Calculated properties

We ran r²SCAN+rVV10 on trigonal RhNi2Te6 (10-10) (space group P-31m, trigonal) (11.6 Å thick) and found that its γ_surf is 0.86 J/m2.

When tetragonal Rh2CoSn (space group I4/mmm, tetragonal) is calculated with N12, the average DOS within approximately ±0.2 eV of the Fermi level is 1.019 states/eV per atom, the average Fermi velocity is 2.650 10⁵ m/s, the near-EF spin polarization is -36.55 % and the maximum local spin moment is 1.530 Bohr magnetons.

We ran HSE06 hybrid DFT on a neutral In vacancy defect in trigonal Mg3Pd4In2 (space group P-3m1, trigonal) (36-atom host supercell) and found that its average DOS within approximately ±0.4 eV of the Fermi level is 0.296 states/eV per atom.

When trigonal HgZn3STe3 (11-20) (space group P3m1, trigonal) (10.6 Å thick) is calculated with r2SCAN meta-GGA, the ionisation energy is 5.28 eV.

When CdHgS2 (space group P3m1) is calculated with HSE06 hybrid DFT (remark: doubtful: it includes the strain energy of another functional's geometry), the E_form is -0.51 eV per atom.

We ran N12 on tetragonal ScGeSe (100) (space group P4/nmm, tetragonal) (5.5 Å thick) (remark: doubtful) and found that its average DOS within approximately ±0.2 eV of the Fermi level is 0.375 states/eV per atom.

We ran MACE-MPA-0 (machine-learned potential) on a neutral interstitial Cu atom in orthorhombic Mg2TiSiN4 (space group Pmn21, orthorhombic) (32 atoms per supercell, pure elements as reference) and found that its ΔEf is 2.99 eV.

When hexagonal CaAu3Zn3 (11-20) (space group P63/m, hexagonal) (8.3 Å thick) is calculated with DFT-LDA (remark: doubtful: it includes the strain energy of another functional's geometry), the γ_surf is 1.43 J/m2.

When monoclinic TlHClBr (010) (space group Cm, monoclinic) (10.0 Å thick) is calculated with DFT (PBEsol), the ionisation energy is 6.13 eV.

We ran r2SCAN meta-GGA on monoclinic Ga3Al3Sb2PAs3 (010) (space group Cm, monoclinic) (12.3 Å thick) and found that its E_vac − E_CBM is 4.07 eV.

When tetragonal CoNi5 (space group P4/mmm, tetragonal) is calculated with HSE06 hybrid DFT (remark: doubtful: the run may have ended in a false, metastable or unconverged electronic or spin state), the average DOS within approximately ±0.2 eV of the Fermi level is 0.447 states/eV per atom, the near-EF spin polarization is -55.31 % and the maximum local spin moment is 2.150 Bohr magnetons.

When a Ti dopant on a Hf site in tetragonal YHfGe (space group P4/nmm, tetragonal) (1 out of 8) is calculated with HSE06 hybrid DFT, the ΔE_sub is -0.07 eV.